DFT results

According to DFT-r2SCAN, Ba1 Bi1 O6 Sb1 Sr1 (space group R3, No. 146) has a static dielectric constant of 30.1.
According to DFT-r2SCAN, As4 Cd2 Ge1 (space group Pnma, No. 62) has a static dielectric constant of 18.0.
At the DFT-r2SCAN level, Ba1 O6 Pt1 Te1 (space group P312, No. 149) shows a static dielectric constant of 9.3.
According to r²SCAN+U+rVV10 and HSE06, CoSb2S2O4F12 (space group P-1) has a static dielectric constant of 4.2.